{"formula": "NiCu3", "sg": "No. 123", "case": "neutral oxygen at an interstitial site, supercell of 32 atoms", "xc": "WC", "D(E) averaged from about 0.4 eV below to about 0.4 eV above EF [states/eV per atom]": 0.735}
{"formula": "NiAg2Cu2Al5", "sg": "No. 8", "xc": "r2SCAN meta-GGA", "cell volume per atom [Å3/atom]": 15}